DFT results

At the WC level, the (001) face of Mo8TaW3 (No. 71) (slab thickness = 4.7 Å) (remark: doubtful: it includes the strain energy of another functional's geometry) shows a specific surface energy of 3.92 J/m^2.
At the HSE level, the Ta_Nb defect (site 2 of 5) in CCrN5Nb5 (No. 6) (on 1 of 10 sublattice sites) (remark: not the ground state) shows a D(E) averaged from about 0.4 eV below to about 0.4 eV above EF of 0.297 states/eV per atom, a spin polarisation near the Fermi level of 5.06 %, a cell spin magnetic moment of 6.081 μB and a largest on-site spin moment of 2.864 μB.